DFT results

Mg₅HgO₆ in P2/m, no. 10 by r²SCAN -> average of the 6 shortest interatomic distances from the Hg site 2.340 Å